Calculations on a (100)-oriented surface of tetragonal CuZrP2 (P4/nmm) (thickness t = 5.3 Å) with DFT-PBEsol yield an E_surf of 1.63 J/m^2.

Calculations on a (110)-oriented surface of tetragonal ordered MgSe0.5Te0.5 (P4/mmm) (thickness t = 11.4 Å) with SevenNet-0 (machine-learned potential) yield an E_surf of 0.12 J/m^2.

Calculations on a (110)-oriented surface of tetragonal V2Pd3 (I4/mmm) (thickness t = 3.8 Å) with MACE-MPA-0 (machine-learned potential) yield an E_surf of 1.87 J/m^2.

With WC, we obtain for a (0001)-oriented surface of hexagonal IrZn2Ge (P6_3/mmc) (thickness t = 16.4 Å) (remark: doubtful: it includes the strain energy of another functional's geometry) an E_surf of 1.20 J/m^2.

With DFT (LDA), we obtain for a (100)-oriented surface of orthorhombic LaCo2Ga5 (Immm) (thickness t = 7.9 Å) (remark: doubtful: it includes the strain energy of another functional's geometry) an E_surf of 1.51 J/m^2.

Calculations on the (110) surface of Ba2HoNbO6 (Fm-3m) (8.9 Å film) with DFT-PBEsol yield an E_surf of 1.30 J/m^2.

With DFT (LDA), we obtain for a (110)-oriented surface of orthorhombic ordered CoNiGe0.5Si1.5 (Fmm2) (thickness t = 4.4 Å) (remark: doubtful: it includes the strain energy of another functional's geometry) an E_surf of 1.57 J/m^2.

With AM05, we obtain for a (010)-oriented surface of monoclinic Y6N5F (C2/m) (thickness t = 5.2 Å) (remark: doubtful: it includes the strain energy of another functional's geometry) an E_surf of 3.03 J/m^2.